Computed values

formula	space group	theory	remark	result
Li₄CuNBr₂	Immm, orthorhombic	HISS	doubtful	directionally averaged hole effective mass (harmonic mean) 1.214 m_e
SnCdSeTe	P6₃mc, hexagonal	rVV10	-	directionally averaged hole effective mass (harmonic mean) 0.294 m_e; modulus of rigidity (Hill average) 8.06 GPa; isotropic Young's modulus in the Voigt–Reuss–Hill (VRH) scheme 21.62 GPa; c11 43.08 GPa; c12 17.49 GPa